Calculated properties

With optB88-vdW, we obtain for rhombohedral Ir1 Mo3 Zr2 (space group R-3m, rhombohedral) a volume of 18.1 Å³/atom.

With PET-OMat-S (machine-learned potential), we obtain for hexagonal Mg1 S1 Se1 Zn1 (space group P63mc, hexagonal) (at a pressure of 1 GPa) a volume of 23.0 Å³/atom.

With PET-OMat-S (machine-learned potential), we obtain for Li2HgSnTeSe3 (space group Cm) a volume of 28.6 Å³/atom.

With r2SCAN meta-GGA, we obtain for infinite-layer SrCuO2 (space group P4/mmm) a volume of 13.2 Å³/atom.